Simulation summary

Task: estimate the r²SCAN and PBEsol+U result for FeCr2Se4 (C2/m).
Answer: highest infrared-active longitudinal optical mode frequency 287 cm^-1

Task: estimate the r2SCAN result for barium beryllium fluoride (BaBeF4) (Pnma).
Answer: strongest infrared line wavenumber 802 cm^-1, integrated intensity of the strongest infrared absorption band 477 km/mol, infrared intensity sum 1985 km/mol and highest infrared-active longitudinal optical mode frequency 950 cm^-1

Q: What does r²SCAN+rVV10 give for PdSe2O5 (C2/c) (evaluated at temperature T = 300 K)?
A: The lattice contribution to the thermal conductivity parallel to a is 2.9 W/(m·K), the b-direction phonon thermal conductivity kph is 3.5 W/(m·K) and the LTC along the c-axis is 4.9 W/(m·K).

Task: estimate the r²SCAN+U result for CuMnO3 (P-1) (remark: may be too low, without LO-TO splitting).
Answer: highest phonon frequency ω_max 697 cm^-1